Simulation summary

Task: estimate the r2SCAN+rVV10 result for La-substituted polar orthorhombic HfO2 with La on 12.5% of cation sites and 3.12% of the O sites vacant to compensate it (clamped to the polar phase's (111) plane at +2% biaxial strain, in its own lowest orientation, one quasi-random Hf28La4O62 cell) (remark: not checked against measurements; the best-oriented polar phase is strongly distorted).
Answer: energy relative to the monoclinic film -9.3 meV per formula unit

Task: estimate the PBEsol result for tetragonal (P42/nmc) ZrO2 with La on 12.5% of the cation sites and compensating vacancies on 3.12% of the O sites (clamped to the polar phase's (001) plane at -2% biaxial strain, in its own lowest orientation, one quasi-random Zr28La4O62 cell) (remark: the same calculation in r2SCAN+rVV10 missed its lab check).
Answer: energy relative to the monoclinic film -61.7 meV per formula unit

Task: estimate the HSE06 on r2SCAN+rVV10 geometries result for the tetragonal (P42/nmc) phase of HfO2 doped with Al on 12.5% of cation sites, with 3.12% of the O sites vacant for charge compensation (clamped to the polar phase's (111) plane at +2% biaxial strain, in its own lowest orientation, one quasi-random Hf28Al4O62 cell) (remark: the same calculation in r2SCAN+rVV10 missed its lab check; the monoclinic phase is strongly distorted; the tetragonal cell is distorted, and is tetragonal only on average).
Answer: energy relative to the monoclinic film -27.7 meV per formula unit